K3Ag3HgBr8 (R-3m) by r²SCAN+rVV10 => EFG asymmetry parameter η at the Ag site 0.07
LaAuSn2 (P2_1/m) by r2SCAN meta-GGA => absolute value of eQV_zz/h at the gold nucleus 227 MHz, frequency of the uppermost Au NQR line 116 MHz
Ba2In2O5 (Ima2), La on Ba's site, in the growth that favours it most by r²SCAN with HSE06 band edges (remark: further charges may be stable) => defect formation energy ΔHD,q (q = +1, EF = EV) -1.72 eV, defect formation energy ΔHD,q (q = 0, EF = EV) 0.45 eV
AgAu2Sn8 (C2/m) by r2SCAN meta-GGA => zz component of the Au electric-field-gradient tensor in its principal axis system -7.54 ×10²¹ V/m², EFG asymmetry parameter η at the Au site 0.86, absolute value of eQV_zz/h at the gold nucleus 99.7 MHz, frequency of the uppermost Au NQR line 55.7 MHz
La3PtBi (Cmcm) by r²SCAN+rVV10 => zz component of the Pt electric-field-gradient tensor in its principal axis system 35.3 ×10²¹ V/m², EFG asymmetry parameter η at the Pt site 0.01, EFG asymmetry parameter η at the Bi site 0.43
KZr(HPO4)(PO4) (P2/c), interstitial H by DD-RSH-CAM => transition level (1+/1−) above Ev 6.22 eV, transition level (1+/1−) below Ec 2.88 eV
NaLiCoO3 (C2/c) by r²SCAN + SOC => Co orbital moment for magnetization along [0.93 0 1] 0.022 μ_B
BaCa2Pt7B2 (R-3m) by r2SCAN meta-GGA => zz component of the B electric-field-gradient tensor in its principal axis system -0.08 ×10²¹ V/m²